At the r²SCAN level, BaPd2Al intermetallic (Pmmn) shows a reflectance at a wavelength of 450 nm of 43 %, a reflectance at a wavelength of 550 nm of 54 %, a reflectance at a wavelength of 633 nm of 65 % and a reflectance at a wavelength of 650 nm of 66 %.
At the r²SCAN level, V2Pd5Pt5 intermetallic (C2/m) shows a theoretical bandgap of 0.00 eV.
At the r²SCAN level, LaCu4AsP2 (P4/nmm) shows an As 4s PDOS per atom integrated over occupied states of 1.6, an occupied As 4s band center relative to the Fermi level of -11.94 eV, an As 4p PDOS per atom integrated over occupied states of 4.3, an occupied As 4p band center relative to the Fermi level of -4.05 eV, a P 3p PDOS per atom integrated over occupied states of 3.8 and an occupied P 3p band center relative to the Fermi level of -4.65 eV.
At the r2SCAN+U level, the mercury iron fluoride HgFeF6 (P-1) shows a net magnetic moment μ of 0.00 μB/atom.
At the r2SCAN+rVV10 level, Ta3SiTe6 (Pnma) shows a mean Ta Bader volume of 15.3 Å3, a mean Si Bader volume of 15.8 Å3 and a mean Te Bader volume of 33.1 Å3.
According to HSE, Ca6Ge2O (Fm-3m) has a theoretical bandgap of 0.78 eV.
According to r2SCAN+rVV10, C6H18FeHgN4S5Sb2 (P-1) has a slope of E_g versus pressure of -1.8 meV/GPa, a theoretical bandgap volume deformation potential α_V of 0.03 eV, a theoretical dE_g^dir/d ln V of 0.01 eV, a d ln M/d ln V of 0.01 and a bulk modulus −V(∂P/∂V) of 18.3 GPa.
At the r²SCAN level, Y5Ir4Pd intermetallic (P4/mmm) shows a mean Y Bader volume of 14.0 Å3, a mean Ir Bader volume of 26.6 Å3 and a mean Pd Bader volume of 25.8 Å3.
At the r2SCAN+rVV10 level, C27H20Br2O3 (P1) shows an average C Bader charge of 0.09 e, an average H Bader charge of 0.07 e, an average O Bader charge of -1.19 e and an average Br Bader charge of -0.11 e.
At the r²SCAN level, La3Rh4In7 intermetallic (C2/m) shows an interband contribution to ε_2 at 0.5 eV of 75, an interband contribution to ε_2 at 0.75 eV of 52, an interband contribution to ε_2 at 1 eV of 38, an interband contribution to ε_2 at 1.25 eV of 33, an interband contribution to ε_2 at 1.5 eV of 26 and an interband contribution to ε_2 at 2 eV of 19.
At the r2SCAN+rVV10 level, the barium niobium sulfide Ba11Nb6S28 (P1) shows a conduction-band density-of-states effective mass of 0.87 m_0, an effective density of states for electrons at T = 300 K of 2e+19 cm^-3, a ΔE to next CB of 0.27 eV, an effective mass of holes of 3.1 m_0, a density of states effective mass of holes of 2.6 m_0 and an effective DOS N_v (T = 300 K) of 1.1e+20 cm^-3.
At the r2SCAN+rVV10 shifted to the HSE06 gap level, the sodium lithium thallium bromide NaLi2Tl3Br6 (C2/m) shows a direct absorption onset at α = 1 μm⁻¹ of 4.02 eV, a theoretical absorption onset relative to the band gap of 1.01 eV, a direct absorption onset at α = 10 μm⁻¹ of 4.27 eV, an optical absorption coefficient for vertical transitions at a wavelength of 589 nm of 0.00 per μm and a theoretical maximum power conversion efficiency of a 0.5 μm thick solar cell from direct absorption of 0.2 %.